Simulation summary

| Formula | Space group | Theory | Remark | Formation energy [eV/atom] |
|---|---|---|---|---|
| ZnSnSb2 (zinc tin antimonide) | I-42d, tetragonal | DFT-r2SCAN | - | -0.1 |
| TaInSe2 | P-6m2, hexagonal | DFT-PBEsol | - | -0.7 |
| HfAg5 | P4/mmm, tetragonal | DFT-HSE06 | doubtful: it includes the strain energy of another functional's geometry | 0.1 |
| Si3P4 | Fd-3m, cubic | DFT-r2SCAN | - | 0.0 |
| ordered Ba2Mg0.5Cd0.5 | P4/mmm, tetragonal | LAK | doubtful: it includes the strain energy of another functional's geometry | -0.1 |
| Be2Au | Fd-3m, cubic | PET-OMat-S (machine-learned potential) | - | -0.1 |
| InNbF6 | Fm-3m, cubic | AM05 | - | -2.8 |
| RbAgBr2 | R-3m, rhombohedral | DFT (LDA) | - | -1.2 |
| VRh2Pt | Ama2, orthorhombic | DFT-PBEsol | - | -0.5 |
| ordered Ba0.25Sr1.75Au | P3m1, trigonal | rVV10 | doubtful: it includes the strain energy of another functional's geometry | -0.6 |
| CuIn3P2Te2 | P-4m2, tetragonal | PET-MAD-S 1.6 (machine-learned potential) | - | -0.4 |
| Ge4Si3C | Pm | MS-B86bl | doubtful: it includes the strain energy of another functional's geometry | 0.3 |
| Ti6PtSn2 | P-62m, hexagonal | BEEF-vdW | - | -0.4 |
| GaSnSe3 | P-31m | DFT (LDA) | - | -0.3 |
| AuPt3 | Pmmm, orthorhombic | r²SCAN+rVV10 | - | 0.1 |
| Ag2Pd2SnSb | P4mm | DFT (LDA) | - | -0.2 |